Simulation summary

1. Hg2ZnSeTe2 [Imm2, orthorhombic], (100) slab, 4.4 Å thin film: DFT-PBEsol surface energy 0.19 J/m²
2. AlB2-type TiB2 [P6/mmm], neutral O interstitial, 24-atom cell: DFT-PBEsol density of states within about 0.4 eV of the Fermi level 0.182 states/eV per atom
3. B4As3Sb [Cm, monoclinic], Si-on-As substitution (Si_As) (site 1 of 3), 8.33% Si substitution: DFT-PBEsol calculated widest gap near the Fermi level 0.662 eV, calculated gap between filled and empty levels 0.000 eV
4. YScN2 [C2/m, monoclinic], (010) slab, 6.6 Å thin film: DFT (LDA) (remark: doubtful: it includes the strain energy of another functional's geometry) surface energy 2.53 J/m²
5. InGaAlSb3 [P3m1, trigonal]: DFT (r2SCAN) lattice constant a 4.450 Å, lattice constant c 10.90 Å
6. YScIn2Al2N6 [P3m1, trigonal], neutral Al-site vacancy (V_Al) (site 2 of 2), calculated in a cell of 36 atoms: DFT-PBEsol mean outward shift of the defect site's first shell of neighbours 0.175 Å, largest shift of a host atom 0.204 Å
7. ordered Ta0.25Nb0.75N [Pmm2, orthorhombic], neutral Nb-on-Ta antisite (Nb_Ta), 32-atom supercell, referenced to the pure elements: DFT-PBEsol defect formation energy -0.17 eV
8. ordered AuAl1.75Ga0.25 [P-43m, cubic]: SevenNet-l3i5 (machine-learned potential) energy of formation -0.42 eV per atom
9. orthorhombic PtSi [Pnma, orthorhombic], neutral C interstitial defect (C_i), calculated in a cell of 32 atoms: DFT-PBEsol largest shift of a host atom 0.375 Å
10. K2RbBi [Fm-3m, cubic]: DFT (r2SCAN) density 3.774 g/cm³, mean distance to the nearest neighbour 3.762 Å, lattice constant a 8.688 Å, mean distance from Rb to its 8 nearest neighbours 3.762 Å, mean distance from K to its 8 nearest neighbours 3.762 Å
11. ordered In0.6Ga0.4P0.6As0.4 [Cm, monoclinic], (010) slab, 6.2 Å thin film: DFT-PBE calculated smallest direct gap 0.852 eV
12. Al3InP4 [P-43m]: CHGNet 0.3.0 (machine-learned potential) volume 21.9 Å³ per atom
13. sillimanite (Al2SiO5), Cd-on-Al substitution (Cd_Al) (4-fold site), 1 out of 8: DFT-PBEsol lattice constant a 7.637 Å, lattice constant b 5.848 Å, lattice constant c 7.678 Å, mean distance from the doped site to its 4 nearest neighbours 2.086 Å, change in volume per atom 2.387 %
14. ZnTlGaO4 [R3m]: DFT-PBE lattice constant a 3.429 Å, lattice constant c 26.30 Å, density 7.504 g/cm³, mean distance to the nearest neighbour 2.024 Å, mean distance from Ga to its 5 nearest neighbours 1.976 Å
15. ordered MoS1.5Te0.5 [Cm, monoclinic], nanosheet, 1L: PBE+D3(BJ) hole mass (harmonic mean over directions) 1.860 m_e
16. HfZrWN3 [Imm2, orthorhombic]: DFT-PBE energy of formation -1.14 eV per atom
17. Zr10Al6O [P-31m, trigonal]: DFT-PBE density of states within about 0.4 eV of the Fermi level 0.877 states/eV per atom
18. In2S3 [R-3c], (0001) surface, 5.8 Å film: DFT (LDA) calculated smallest direct gap 1.269 eV [measured: bulk In2S3 (β, tetragonal, spinel type, I41/amd): smallest direct gap 2.03 eV]
19. Li2WO4 [Fd-3m, cubic], Ta-on-W substitution (Ta_W), 1 out of 4: SCAN (remark: doubtful: it includes the strain energy of another functional's geometry) substitution energy 0.75 eV
20. ScGaO3 [R-3, rhombohedral]: DFT (r2SCAN) (remark: doubtful: it includes the strain energy of another functional's geometry) energy of formation -2.91 eV per atom
21. hcp Ru, (10-10) slab, 11.8 Å thin film: DFT-PBE mean distance to the nearest neighbour 2.637 Å, distance between the film's outermost nuclei 9.995 Å, shortest distance between two atoms 2.623 Å
22. In4PSb3 [Pmm2], neutral In-on-P antisite, 32-atom cell, from the pure elements: MACE-MPA-0 (machine-learned potential) defect formation energy 0.98 eV
23. Sn4S5Se3 [R3m], Ga substituting for Sn (next to 4 S and 2 Se), 12.5% Ga: DFT-PBEsol (remark: doubtful) net spin moment of the cell 0.917 μB, largest spin moment on one atom 0.115 μB
24. Y2ScGaN4 [C2/m]: DFT (r2SCAN) hole mass (harmonic mean over directions) 0.524 m_e
25. ordered Hf1.5Zr0.5Mo0.5W0.5N3 [R3, rhombohedral], neutral Mo-site vacancy (V_Mo), calculated in a cell of 48 atoms: DFT (r2SCAN) mean outward shift of the defect site's first shell of neighbours 0.102 Å
26. TiMoC2 [R-3m, rhombohedral], (10-10) slab, 3.5 Å thin film: PW91 (remark: doubtful: it includes the strain energy of another functional's geometry) surface energy 2.59 J/m²
27. TlBiS2 [R-3m, rhombohedral], (11-20) slab, 8.3 Å thin film: DFT-PBE surface energy 0.23 J/m²
28. rock salt CdO, (001) slab, 11.9 Å thin film: DFT-PBE surface energy 0.54 J/m² [measured: CdO (Fm-3m): mean surface energy 0.5 J/m² (rough surface enthalpy from heat of dissolution of powder, heat of solution calorimetry)]
29. GaAl4As5 [Imm2], neutral As vacancy (next to 2 Al and 2 Ga), 30-atom cell, from the pure elements: PET-OMat-S (machine-learned potential) defect formation energy 3.38 eV
30. Al3InP2AsSb [Pm]: revTPSS hole mass (harmonic mean over directions) 0.232 m_e, energy of mixing from In4P2AsSb and Al4P2AsSb in the Pm structure 11.15 meV/atom
31. 4H-SnS2 [P63mc, hexagonal], nanosheet, 3-layer stack: optB86b-vdW electron affinity 5.52 eV [measured: SnS2 (P-3m1): electron affinity 4.16 eV (single crystal, 300 K, slight surface contamination, possible band bending, XPS and IPES)]
32. chalcopyrite AgGaSe2 [I-42d, tetragonal], (110) slab, 4.2 Å thin film: DFT (r2SCAN) electron affinity 3.62 eV